an O vacancy with added 2 H near the interface of amorphous La2O3 on amorphous SiO2, 1.8 Å into the amorphous La2O3 from interface 1 by HISS (remark: one site in one model; the passivant doesn't stay bonded at the defect; the defect moves or rebonds away from this site; includes a wider rearrangement of the stack; an unsure charge correction; its depth differs with its charge; the same calculation in HSE06 missed its lab check) → thermodynamic charge-state transition energy (+4/+2) measured from the valence band top of amorphous La₂O₃ 3.36 eV